Computed values

Crystal, Space group, System, Functional, Remark, Result
Pt2Al3, R-3m, -, DFT-r2SCAN, -, lowest q = 0 optical phonon frequency ν_opt (minus sign if imaginary) 59.11 1/cm
Si2S, Cmcm, at 2 GPa, rVV10, -, lowest q = 0 optical phonon frequency ν_opt (minus sign if imaginary) 82.94 1/cm
Hg2CdS3, "Imm2, no. 44", -, DFT-r2SCAN, -, lowest q = 0 optical phonon frequency ν_opt (minus sign if imaginary) 22.96 1/cm
NbCrSr2O6, "C2/m, no. 12", "+3% uniaxial deformation along [010], cell otherwise fixed", DFT-r2SCAN, not the ground state, lowest q = 0 optical phonon frequency ν_opt (minus sign if imaginary) -41.31 1/cm
Na2RbP, "R-3m, no. 166", -, BEEF-vdW, -, lowest q = 0 optical phonon frequency ν_opt (minus sign if imaginary) 50.53 1/cm
Ga4NAs2Sb, "I-42m, no. 121", -, DFT-r2SCAN, -, "lowest q = 0 optical phonon frequency ν_opt (minus sign if imaginary) 85.29 1/cm; Tr(κL)/3 at 300 K 20.26 W/m-K; κL (⊥ c, 300 K) 21.35 W/m-K; c-axis κ_lat at 300 K 18.10 W/m-K; κl,avg (300 K, no isotope scattering) 20.74 W/m-K"
TiNi5, Cmmm, -2% uniaxial strain along [001], MACE-MPA-0 (machine-learned potential), -, lowest q = 0 optical phonon frequency ν_opt (minus sign if imaginary) 144.9 1/cm
VCa2AsO7, "Cm, no. 8", uniaxial [100] strain of +1%, DFT-r2SCAN, -, lowest q = 0 optical phonon frequency ν_opt (minus sign if imaginary) 108.0 1/cm; mean electronic dielectric constant ε∞ 3.153; directionally averaged long-wavelength refractive index 1.776
In3AlAs2Sb2, Pmm2, +2% uniaxial strain along [010], DFT-PBEsol, -, lowest q = 0 optical phonon frequency ν_opt (minus sign if imaginary) 35.27 1/cm
copper germanium telluride, "Imm2, no. 44", "ε_biax = +2% in the (010) plane, all other strains zero", DFT-r2SCAN, -, lowest q = 0 optical phonon frequency ν_opt (minus sign if imaginary) 51.09 1/cm
AgK2SbO4, "I-4, no. 82", -2% biaxial strain parallel to (001), DFT-r2SCAN, -, lowest q = 0 optical phonon frequency ν_opt (minus sign if imaginary) -31.72 1/cm
RuNi7, Fm-3m, -, SevenNet-0 (machine-learned potential), -, lowest q = 0 optical phonon frequency ν_opt (minus sign if imaginary) 110.4 1/cm
Ta2Mo2CN, Pm, -, PET-OMAD-S (machine-learned potential), -, lowest q = 0 optical phonon frequency ν_opt (minus sign if imaginary) 124.5 1/cm
InMoZr2, "P4/mmm, no. 123", -, DFT-HSE06, -, lowest q = 0 optical phonon frequency ν_opt (minus sign if imaginary) 115.1 1/cm
Ca6SnO8, Fm-3m, -, DFT-r2SCAN, -, "lowest q = 0 optical phonon frequency ν_opt (minus sign if imaginary) 127.9 1/cm; Tr(κL)/3 at 300 K 8.619 W/m-K; κl,avg (300 K, no isotope scattering) 8.732 W/m-K"
AlW2Ti3, "P4/mmm, no. 123", -, DFT-PBEsol, -, lowest q = 0 optical phonon frequency ν_opt (minus sign if imaginary) 96.45 1/cm; ab-plane electron-phonon resistivity at 300 K 18.81 μΩ cm; ρph(300 K) along c 104.3 μΩ cm; electron-phonon coupling constant λ 0.698; electronic MFP λe (T = 300 K) 3.491 nm
YCaSeS, "R3m, no. 160", -, DFT-HSE06, -, lowest q = 0 optical phonon frequency ν_opt (minus sign if imaginary) 155.4 1/cm
FeInCaF6, "P3m1, no. 156", -, SevenNet-0 (machine-learned potential), -, lowest q = 0 optical phonon frequency ν_opt (minus sign if imaginary) -126.9 1/cm
AlNiCoNb, "F-43m, no. 216", -, SevenNet-l3i5 (machine-learned potential), -, lowest q = 0 optical phonon frequency ν_opt (minus sign if imaginary) -45.43 1/cm
SnNiP, "F-43m, no. 216", -, DFT-r2SCAN, -, lowest q = 0 optical phonon frequency ν_opt (minus sign if imaginary) 143.2 1/cm
Te3SeO8, "C2, no. 5", at p = 4 GPa, DFT-r2SCAN, -, lowest q = 0 optical phonon frequency ν_opt (minus sign if imaginary) 61.86 1/cm
pyrochlore lutetium hafnate, "Fd-3m, no. 227", -, r2SCAN+D3(BJ), -, lowest q = 0 optical phonon frequency ν_opt (minus sign if imaginary) 21.47 1/cm; mean electronic dielectric constant ε∞ 4.286; directionally averaged long-wavelength refractive index 2.070; extraordinary minus ordinary refractive index 0.000
PtSn2SSe5, "P3m1, no. 156", at p = 4 GPa, r2SCAN+rVV10, -, lowest q = 0 optical phonon frequency ν_opt (minus sign if imaginary) 32.52 1/cm
ordered TiSi0.5Sn0.5, "I-4m2, no. 119", -, DFT-PBEsol, -, lowest q = 0 optical phonon frequency ν_opt (minus sign if imaginary) 133.1 1/cm; ab-plane electron-phonon resistivity at 300 K 39.64 μΩ cm; ρph(300 K) along c 31.75 μΩ cm; electron-phonon coupling constant λ 0.474; electronic MFP λe (T = 300 K) 3.894 nm